HBr adsorbed on clean cubic TaN(100) (distorted), coverage 0.65 per nm², reacted: split into Br (on Ta) and H (on Ta), 1 Br-H bond opened / rev-vdW-DF2 (remark: the thin slab distorts; the surface is metastable, as it has a lower form) / shortest adsorbate–surface Br–Ta distance 2.57 Å